When Ni₈Ge₅Si₃ (Pm) is calculated with LDA, the theoretical E_gap is 0.00 eV.